An O atom (bonded to 1 Ga and 2 Zn; 2.90 Å from the defect) at an O vacancy holding two H (charge +2; as one H on metal and a hydroxyl; the missing O was bonded to 2 Ga and 1 Zn; nearest metals Ga at 1.7 Å, Ga at 1.9 Å, In at 4.0 Å, Ga at 4.0 Å and Zn at 4.2 Å) in low-density amorphous structure of InGaZnO4 at 5.24 grams per cubic centimetre was studied in r²SCAN (remark: such values missed their lab check; a learned potential made the glass), where its nuclear quadrupole coupling constant C_Q of ¹⁷O equals -4.97 MHz and its EFG asymmetry parameter η equals 0.76.

Within r2SCAN+rVV10, the reaction SiH2CH3* → SiH* + CH4(g) (elimination from an adsorbed fragment; the group's CH3 leaves with one of its own H atoms) at the two atoms of one dimer (Si-SiH2CH3 and Si-H) on otherwise hydrogen-covered silicon (001)-(2×1) surface (in-plane supercell area 2.36 nm²) (remark: not checked against measurements) is found to have an energy of reaction to the separated products of 1.81 eV, an energy of reaction to the adsorbed products (desorption not included) of 1.70 eV and a ΔE_des of the gaseous product of 0.12 eV.

Within r2SCAN + Boltzmann transport with a constant mean free path, orthorhombic MgNi2P (Pnma) (crystal structure from r²SCAN, lattice constants ordered c < b < a) (remark: not checked against measurements) is found to have a [ρ(B) − ρ(0)]/ρ(0) (orbital, B ⊥ J, mean of three axes, Bλ = 100 T nm) of 4.2 %, a [ρ(B) − ρ(0)]/ρ(0) (orbital, B ⊥ J, mean of three axes, Bλ = 1000 T nm) of 87 %, a longitudinal orbital MR (three-axis average, field × mean free path = 100 T nm) of 1.7 % and a longitudinal orbital MR (three-axis average, field × mean free path = 1000 T nm) of 26 %.

The reaction Ru(tmm)(CO)3 → Ru(tmm)(CO)2* + CO* (Ru(tmm)(CO)3 = tricarbonyl(trimethylenemethane)ruthenium) on clean Pt(111) (in-plane cell area 1.07 nm²) was studied in rev-vdW-DF2//r2SCAN+rVV10 (remark: r2SCAN+rVV10 missed its lab check on barriers; its electronic state is in doubt; the adsorbed molecule has a nearly broken bond), where its activation barrier from the adsorbed state equals 0.31 eV.

Within transition-state theory on r2SCAN+rVV10, the reaction CoCp(CO)2 → C7H4CoO2* + H* (by C-H scission; CoCp(CO)2 = dicarbonyl(cyclopentadienyl)cobalt) at a full inhibitor layer of butanethiol (bound by BuSH → C4H9S* + ½ H2; 5.7 per nm²) on bare Ru(0001) (1.57 nm² cell, gas at 10 Pa) (remark: not checked against measurements; a higher saddle may lie on the way; an unconfirmed saddle; assumes that the H is carried off; the inhibitors move aside, over an unknown barrier; with estimated vibrations) is found to have a log10(net TOF / s⁻¹) at 150 °C, without competing reactions of -31.1, a log10(net TOF / s⁻¹) at 250 °C, without competing reactions of -25.5 and a log10(net TOF / s⁻¹) at 350 °C, without competing reactions of -21.6.

Within r2SCAN+rVV10, Co(MeCp)2 adsorbed on α-cristobalite SiO2(101) with 4.9 single silanols per nm² (molecular adsorbate, areal density 0.61 nm⁻²) is found to have a minimum non-bonding separation of adsorbate C from surface H of 2.38 Å and a largest-magnitude change in Co-C bond length on adsorption (signed) of 0.021 Å.

C at an interstitial site in monoclinic HfO2 (charge -1, spin 1/2, about C1 symmetry, nucleus: O with 4 Hf at 2.15 to 2.27 Å, 2.68 Å from the atom with the most spin) was studied in DD-PBE0 on HSE06 geometries (remark: this charge is never the stable one), where its isotropic part of the ¹⁷O hyperfine tensor equals -26.8 MHz, its ¹⁷O axial hyperfine parameter b with A∥ = a + 2b equals -6.93 MHz, its eQV_zz/h at the ¹⁷O nucleus equals 0.84 MHz and its Voronoi spin population of the atom equals 0.049 electrons.

The F-H pair (F_O–H_i) in alpha-Al2O3 (R-3c) (charge -2, C1 symmetry, local vibrational mode: the 2nd highest of 3, a bend or wag of H across its bonds to Al and Al) was studied in r²SCAN, where its kinetic energy distribution (KED) fraction for the H atom in the defect equals 0.94 and its angle of the mode eigenvector to the crystallographic c axis at the defect's hydrogen atom equals 86 degrees.

CH2* dissociation to CH* + H* on the NiSi(111) surface exposing both Ni and Si was studied in optB88-vdW//rev-vdW-DF2 (remark: not checked against measurements), where its reaction energy for separately adsorbed reactants and products equals 0.04 eV.

orthorhombic La3Sn5 (Cmcm) (after r2SCAN structural relaxation, unit cell with b < a < c) was studied in r2SCAN + Boltzmann transport with a constant mean free path (remark: not checked against measurements), where its [ρ(B) − ρ(0)]/ρ(0) (orbital, B ⊥ J, mean of three axes, Bλ = 100 T nm) equals 4.7 %, its [ρ(B) − ρ(0)]/ρ(0) (orbital, B ⊥ J, mean of three axes, Bλ = 1000 T nm) equals 87 %, its longitudinal orbital MR (three-axis average, field × mean free path = 100 T nm) equals 2.7 % and its longitudinal orbital MR (three-axis average, field × mean free path = 1000 T nm) equals 39 %.

the electron-attachment-induced cleavage of vapor-phase LuI3 into neutral LuI2 and the atomic iodine anion was studied in B2GP-PLYP-D3(BJ)//ωB97X-D3(BJ) (remark: not checked against measurements), where its thermochemical threshold Eth(0 K) equals 0.91 eV.

Within r2SCAN+rVV10, the reaction SiH4(g) → SiH3* + H* (dissociative adsorption; SiH3 goes to the P atom and H to the Ga atom) at two bonded surface atoms (bare Ga and bare P) on clean GaP(110) surface (A_cell = 1.25 nm²) is found to have a vibrational zero-point contribution to the energy barrier from the adsorbed state of -0.02 eV, a vibrational zero-point contribution to the saddle-point energy relative to the reactants at infinite separation of 0.02 eV, a ΔZPE of adsorption prior to reaction of 0.04 eV and a zero-point correction to the reaction energy (from the separated reactants to the product) of 0.03 eV.